CuMo17N36 (R3m) | r2SCAN meta-GGA | E_form: -0.29 eV/atom
Ba2Ca(BO3)2 (C2/m) | HSE06 hybrid DFT | E_form: -2.95 eV/atom
Hg3BeSe4 (I-42m) | r2SCAN meta-GGA | E_form: -0.40 eV/atom
Pb5Bi3 (Amm2) | r²SCAN+rVV10 | E_form: 0.03 eV/atom
Pb5ZrTi4O15 (Cmm2) | r²SCAN+rVV10 | E_form: -2.63 eV/atom
Pr3CuSi3 (Imm2) | r²SCAN+rVV10 | E_form: -0.75 eV/atom
OsSbS (P21/c) | r²SCAN+rVV10 | E_form: -0.35 eV/atom
Tm6Cu2Al (Immm) | r²SCAN+rVV10 | E_form: -0.26 eV/atom
Cu16Cd8Sn7SiTe32 (I-42m) | r²SCAN+rVV10 | E_form: -0.24 eV/atom
Nd3Ni2Ga3 (Cmcm) | r2SCAN meta-GGA | E_form: -0.58 eV/atom
Zn8InTi7F48 (R-3) | r²SCAN0 | E_form: -3.27 eV/atom
Ti3V3Ge5 (C2/m) | r2SCAN meta-GGA | E_form: -0.59 eV/atom
La4Ge3 (I-43d), no spin | r2SCAN meta-GGA | E_form: -0.98 eV/atom
InSnO2 (R-3m) | r2SCAN meta-GGA | E_form: -1.40 eV/atom
ordered CdTe0.5Se0.5 (R3m) | r²SCAN+rVV10 | E_form: -0.60 eV/atom
Rb2HgSnTe4 (I-42m) | HSE06+D3 | E_form: -0.70 eV/atom